crystal, symmetry, case, method, remark, result
Zn + Cs system (two neutral atoms in free space), -, "Φ = V/VC, with VC the bare-nucleus Coulomb repulsion, lowest electronic state found", scalar-relativistic r2SCAN, not checked against measurements, interatomic screening function at 0.3 Å separation 0.124; interatomic screening function at 0.35 Å separation 0.0974; interatomic screening function at 0.4 Å separation 0.0782; interatomic screening function at 0.45 Å separation 0.0619; interatomic screening function at 0.5 Å separation 0.0494; interatomic screening function at 0.6 Å separation 0.0330
Σ89 (850)[001] symmetric tilt grain boundary in fcc Ir, -, -, RPBE, the same calculation in r2SCAN missed its lab check, grain boundary energy 1.829 J m⁻²
amorphous phase of MgSiO3, -, "reaction Si-O + NH3 → Si-NH2 + H-O of one molecule with one Si-O bond, at one 1.56 Å bond picked for a low transition state and for a low product, with the attacked Si bonded to 4 O, and the leaving O to 1 Si and 1 Mg at an angle of 135° to the bond", r2SCAN+rVV10, a learned potential made the glass; other bonds change too, zero-point correction ΔE_ZPE for the intact molecule adjacent to the bond before reaction (vs. isolated molecule and pristine glass) 0.13 eV
amorphous InGaZnO4, -, "O atom (bonded to 1 In, 1 Ga and 2 Zn; to 1 In, 1 Ga and 1 Zn without the defect; 3.15 Å from the defect) at interstitial H (charge -1; as a hydroxyl; nearest metals Zn at 2.2 Å, Ga at 2.4 Å, Ga at 2.6 Å, In at 2.7 Å and Ga at 3.1 Å)", r2SCAN, "not checked against measurements; a learned potential made the glass; the structure isn't a minimum in HSE06; metals trap two of the electrons, and in HSE06 such forms are almost never as stable as charge +1; includes a lasting rearrangement of the glass; without the cell's charged background, about 0.2 eV higher per unit of positive charge; with the core hole its sign may differ", O 1s BE shift (initial state only) vs. mean O BE of the defect-free film 0.29 eV; initial-state O 1s core-level binding energy shift relative to the same atom in the defect-free structure 0.72 eV
ligand-exchange pathway from Ti(CH3)Cl3 + SiH2Cl2 to TiCl4 + SiH2ClCH3 in the gas phase, -, -, PBE0-D3(BJ)//ωB97X-D3(BJ), not checked against measurements, H(products) − H(reactants) at 298 K -70.5 kJ/mol
tetragonal BaTiO3, P4mm, interstitial Ni, DD-RSH-CAM, the perfect host is probably unstable at 0 K; a lower state may be missing; a further charge may be stable; this method missed its lab check, lower limit of the stable charge states 0.00 e
3C-carborundum, F-43m, "La_{i} diffusion, path: the lowest for long-range travel, charge +3", r2SCAN, not checked against measurements, "migration barrier at a hydrostatic volumetric strain of -1.5% 3.182 eV; migration barrier at a hydrostatic volumetric strain of +1.5% 3.153 eV; migration energy at -2% biaxial strain in the (001) plane for the most favorable orientation 2.958 eV; migration energy at +2% biaxial strain in the (001) plane for the most favorable orientation 3.024 eV; activation energy for migration in the most favorable orientation, uniaxially stressed along [110] to -1% strain 3.106 eV; activation energy for migration in the most favorable orientation, uniaxially stressed along [110] to +1% strain 3.170 eV"
interstitial H near the interface between nitrided SiO2 and the polar faces of 4H-SiC, -, "nitrided SiO2/4H-SiC(0001) interface 1 (Si face), 1.1 Å into the a-SiO2, bound to 1 C in the +2 charge state and 1 Si in the -1 state", HSE06, one site in one model; this method missed its lab check; includes rebonding, vertical +1 → 0 trap level referenced to the VBM of 4H-SiC 2.51 eV; Franck-Condon relaxation energy in charge state 0 after the vertical transition from +1 0.70 eV; vertical 0 → +1 trap level referenced to the VBM of 4H-SiC 0.79 eV; Franck-Condon relaxation energy in charge state +1 after the vertical transition from 0 1.02 eV; configuration-coordinate difference ΔQ between the +1 and 0 charge states 7.0 amu^½ Å